Q: What does hybrid DFT (HSE06) give for rhombohedral ScCuAl4Ge2 (R-3m) (+3.6% shear, axes [0001] and [11-20])?
A: The electronic density of states near the Fermi level (within about 0.2 eV) is 0.152 states/eV per atom, the energy relative to the unstrained structure is 4.450 meV per atom and the τ is 2.195 GPa.

Task: estimate the DFT (r2SCAN) result for monoclinic ordered Sn0.5Ge0.5Pb2 (Cm) (uniaxial strain ∥ [010]: -1%).
Answer: maximum distance from Sn to its first-shell neighbors 2.928 angstrom and average transverse strain 0.341 %

Q: What does DFT (r2SCAN) give for cubic Ba6TiO8 (Fm-3m) (remark: doubtful)?
A: The harmonic mean of the directional hole effective masses is 1.071 m_0.

Q: What does DFT-PBEsol give for orthorhombic NiGeO3 (Cmcm)?
A: The calculated bandgap energy is 0.0 eV.